Simulation summary

Formula & Case & Functional & Remark & Result \\
\hline
(10-10) facet of LaCl$_3$ & reaction La(Me2amd)* + 2 Cl* → La vacancy + LaCl2(Me2amd)(g) (Me2amd = N,N'-dimethylacetamidinate) at a top La atom (originally bonded to 8 Cl), 1.96 nm² cell & HSE06-D3(BJ)//r2SCAN+rVV10 & not checked against measurements & desorption energy of the volatile etch product 4.70 eV \\
amorphous mixed oxide of indium, gallium and zinc in the atomic proportions 3:1:1 & In atom (bonded to 6 O; 3.74 Å from the defect) at an O vacancy holding one H (charge -1; as H on metal; the missing O was bonded to 4 In; nearest metals In at 2.2 Å, In at 2.3 Å, In at 2.5 Å, In at 2.6 Å and Ga at 3.5 Å) & LAK on r2SCAN geometries & such values missed their lab check, which had only other elements; a learned potential made the glass; it may ionize in a larger cell; metals trap two of the electrons, and in HSE06 such forms are almost never as stable as charge +1 & C_Q (e²qQ/h) of ¹¹⁵In 166 MHz \\
Ga-Zn-O in the amorphous phase (Ga:Zn at. ratio 1:1) & O atom (bonded to 1 Ga and 2 Zn; 3.99 Å from the defect) at an O vacancy holding one H (charge +1; as H on metal; the missing O was bonded to 2 Ga and 1 Zn; nearest metals Ga at 1.8 Å, Ga at 1.9 Å, Zn at 2.6 Å, Zn at 2.9 Å and Ga at 3.3 Å) & r2SCAN & such values missed their lab check; a learned potential made the glass & C_Q (e²qQ/h) of ¹⁷O 5.06 MHz; asymmetry parameter of the nuclear quadrupole interaction 0.53 \\
Sb-doped GaN (P63mc, 6.25% of N sites substituted, 2.7×10²¹ cm⁻³) & periodic array of neutral dopants, at the undoped r2SCAN lattice, no spin-orbit coupling & LAK on r2SCAN geometries & not checked against measurements; the valence band edge is ill-defined & calculated mean position of the lowest impurity band within the gap above E$_{VBM}$ 0.15 eV; calculated E$_{min}$(IB) − E$_{VBM}$ for the lowest in-gap impurity band -0.52 eV; calculated lowest in-gap IB top above the VBM 0.58 eV; filling of the first impurity band in the gap 100 %; Sb weight of the lowest impurity band in the band gap 36 %; share on Sb's neighbours of the lowest impurity band in the gap 24 % \\